Bi3Ga2AlCd3Te3 (Cm) by DFT (r2SCAN) -> bulk modulus K 41 GPa
IrCs3H6 (Fm-3m) by DFT (PBEsol) -> bulk modulus K 24 GPa
Nb6Ta (I4/mmm) by SevenNet-0 (machine-learned potential) -> bulk modulus K 179 GPa
GaAl3In3P2As5 (Cm) by MACE-MPA-0 (machine-learned potential) -> bulk modulus K 68 GPa
Pt5In3 (Pbam) by PET-OMat-S (machine-learned potential) -> bulk modulus K 160 GPa
Ga3AlInP3As2 (Cm) by PET-MAD-S 1.6 (machine-learned potential) -> bulk modulus K 70 GPa
AgMo5 (C2/m) by DFT (PBEsol) -> bulk modulus K 250 GPa
WTa2Si2 (P4/mbm) by DFT (PBEsol) -> bulk modulus K 239 GPa
RuMnLuSi2 (I-4m2) by DFT (r2SCAN) -> bulk modulus K 151 GPa
Bi6Sn3CeLa2 (C2/m) by PET-OMat-S (machine-learned potential) -> bulk modulus K 53 GPa
Ti3RhZn2 (P4mm) by SevenNet-0 (machine-learned potential) -> bulk modulus K 120 GPa
Mo2CSi (P-6m2) by DFT (PBEsol) -> bulk modulus K 275 GPa
GaZrHf3Si (C2) by PET-MAD-S 1.6 (machine-learned potential) -> bulk modulus K 109 GPa
Ti3CN2 (Cmcm) by MACE-MPA-0 (machine-learned potential) -> bulk modulus K 286 GPa
VTi3Te8 (R-3m) by rVV10 -> bulk modulus K 30 GPa
Al6CoRh2Ru3 (Immm) by DFT (PBEsol) -> bulk modulus K 213 GPa
In2CuAg2Au3 (Cm) by DFT (r2SCAN) -> bulk modulus K 84 GPa
HfTi3Zr4O4 (P3m1) by MACE-MPA-0 (machine-learned potential) -> bulk modulus K 185 GPa
Al5Ga3Ge4O20 (P1) by MACE-MPA-0 (machine-learned potential) -> bulk modulus K 120 GPa
Y3ZnGa3Ge2 (P-62m) by DFT (PBEsol) -> bulk modulus K 83 GPa
Nb2Mo2AlC3 (P63/mmc) by SevenNet-l3i5 (machine-learned potential) -> bulk modulus K 195 GPa
MgCd4ZnTe6 (P3m1) by MACE-MPA-0 (machine-learned potential) -> bulk modulus K 35 GPa
ordered CdS0.75Se0.25 (Pmmm) by MACE-MPA-0 (machine-learned potential) -> bulk modulus K 67 GPa
AlInSr3Si2 (Imm2) by DFT (PBEsol) -> bulk modulus K 44 GPa
In2SeS (P-6m2) by rev-vdW-DF2 -> bulk modulus K 27 GPa
InAlPt3Pd3 (C2/m) by SevenNet-0 (machine-learned potential) -> bulk modulus K 186 GPa
Ga2CoZr (Cmcm) by MACE-MPA-0 (machine-learned potential) -> bulk modulus K 134 GPa
Ga2ZnIr3 (P4/mmm) by PET-MAD-S 1.6 (machine-learned potential) -> bulk modulus K 214 GPa
Mg2Au2Ag (P4/mbm) by DFT (PBEsol) -> bulk modulus K 82 GPa
Pt4VTa3 (Fmm2) by SevenNet-0 (machine-learned potential) -> bulk modulus K 234 GPa
BiCd2SbAs2O10 (P1) by MACE-MPA-0 (machine-learned potential) -> bulk modulus K 41 GPa
LuLaO3 (P-6m2) by DFT (PBEsol) -> bulk modulus K 111 GPa